First-principles data

free-standing HfO2 slab (parent phase: polar orthorhombic Pca21, orientation: (001), cation layers: 3), polar along c, both faces bare
functional: HSE06 on r2SCAN+rVV10 geometries
remark: this method missed its lab check; it may have no barrier to the lower form; only metastable; the k-mesh can miss a band edge
IE from the bulk valence band edge (P⁺ face): 7.01 eV
bulk-referenced IP on the negative side of the polarization: 9.82 eV

a free-standing (101) film of 8 cation layers cut from polar orthorhombic (Pca21) Hf0.5Zr0.5O2, polar axis c, Hf and Zr in alternate planes, with 2 × (F⁻ added on the positive face and O replaced by F on the negative face) per 37 Å² cell
functional: r2SCAN+rVV10
remark: not checked against measurements; it may have no barrier to the lower form; only metastable; the k-mesh can miss a band edge
surface ionization energy at the positive end of the polarization: 5.95 eV
IE of the P⁻ face: 7.10 eV
depth of the conduction band minimum below the vacuum level of the positive polar face: 2.18 eV
E_ea (negatively polarised face): 3.33 eV
calculated band gap (counting any surface states): 3.8 eV